Simulation summary

Q: What does HSE06//r2SCAN+rVV10 give for a lone lead adatom on a hexagonal BN monolayer (remark: the same calculation in r2SCAN+rVV10 missed its lab check on barriers)?
A: The ΔE_hop, easy direction is 0.134 eV.

Q: What does rev-vdW-DF2 give for a single adsorbed Co atom on θ-TaN(0001) bearing a full NH layer at the next N positions (remark: the same calculation in r2SCAN+rVV10 missed its lab check on barriers; an idealized termination)?
A: The ΔE_hop, easy direction is 1.062 eV.

Task: estimate the rev-vdW-DF2 result for a single H adatom on clean ZrN(100) (remark: the same calculation in r2SCAN+rVV10 missed its lab check on barriers; the program warned about an electronic state).
Answer: ΔE_hop, easy direction 0.254 eV

Q: What does r2SCAN+rVV10 in VASP give for a single Ga adatom on monolayer WSe2 (remark: this method missed its lab check on barriers)?
A: The ΔE_hop, easy direction is 0.133 eV.

Q: What does r2SCAN+rVV10 give for a chromium adatom on ruthenium (10-10) (remark: this method missed its lab check on barriers; the slab's magnetism may be an artefact)?
A: The ΔE_hop, easy direction is 0.154 eV and the adatom migration barrier for hopping in the second most favorable direction is 1.022 eV.

Q: What does r2SCAN+rVV10 give for an indium adatom on iridium (111) (remark: this method missed its lab check on barriers)?
A: The ΔE_hop, easy direction is 0.064 eV.

Task: estimate the r2SCAN+rVV10 result for a single W adatom on Cu(111) with Al in a quarter of its top layer (remark: not checked against measurements; functionals disagree on its spin; the added element's arrangement is assumed).
Answer: ΔE_hop, easy direction 0.225 eV and activation barrier for atomic exchange between the adatom and the surface layer 0.739 eV

Q: What does r2SCAN+rVV10 give for an isolated Co adatom on Mo(110) whose top layer contains Zn at a fraction of 1/4 (remark: not checked against measurements; the added element's arrangement is assumed)?
A: The ΔE_hop, easy direction is 0.638 eV and the activation barrier for atomic exchange between the adatom and the surface layer is 0.788 eV.

Task: estimate the RPBE result for a carbon adatom on tantalum (100) (remark: the same calculation in r2SCAN+rVV10 missed its lab check on barriers).
Answer: ΔE_hop, easy direction 1.810 eV

Q: What does RPBE give for a single Au adatom on clean RuO2(110) (remark: the same calculation in r2SCAN+rVV10 missed its lab check on barriers; the search for paths was incomplete; the slab's magnetism may be an artefact)?
A: The ΔE_hop, easy direction is 0.334 eV and the adatom migration barrier for hopping in the second most favorable direction is 0.337 eV.

Task: estimate the PBEsol result for Ag/Au(111) (single adatom, 3% biaxial tensile strain) (remark: not checked against measurements).
Answer: ΔE_hop, easy direction 0.110 eV

Task: estimate the PBEsol result for a lone S adatom on an octahedrally coordinated (1T) SnS2 monolayer (remark: the same calculation in r2SCAN+rVV10 missed its lab check on barriers).
Answer: ΔE_hop, easy direction 0.685 eV

Q: What does r2SCAN+rVV10 give for an iron adatom on silver (100) (remark: this method missed its lab check on barriers)?
A: The ΔE_hop, easy direction is 0.609 eV and the activation barrier for atomic exchange between the adatom and the surface layer is 0.443 eV.

Q: What does r2SCAN+rVV10 give for a single Au adatom on V(110) (remark: this method missed its lab check on barriers; the slab's magnetism may be an artefact)?
A: The ΔE_hop, easy direction is 0.315 eV.

Q: What does RPBE give for a single Ga atom adsorbed on the pristine β-Mo2N(001) surface (remark: the same calculation in r2SCAN+rVV10 missed its lab check on barriers)?
A: The ΔE_hop, easy direction is 0.663 eV.

Task: estimate the r2SCAN+rVV10 in VASP result for a titanium adatom on aluminum (100) (remark: this method missed its lab check on barriers; functionals disagree on its spin).
Answer: ΔE_hop, easy direction 0.953 eV